* ordered Mg0.5Zn0.5Se (space group P-4m2), (001) face, outermost layer half a plane of Zn, subsurface Se, from the bulk band edges: r²SCAN+rVV10 conduction band minimum below the vacuum level 3.72 eV
* CaTi2F10 (space group C2), (100) face, outermost layer 2 F, subsurface CaTi2F6, from the bulk band edges: DFT-HSE06 conduction band minimum below the vacuum level 5.03 eV
* CaZn7O8 (space group P3m1), (11-20) face, outermost layer half a plane of Zn4O2, subsurface O, from the bulk band edges: DFT-HSE06 conduction band minimum below the vacuum level 3.60 eV
* Ruddlesden-Popper K3Zn2F7, (101) face, outermost layer half a plane of K, subsurface F, K and F, from the bulk band edges: DFT-HSE06 conduction band minimum below the vacuum level 0.51 eV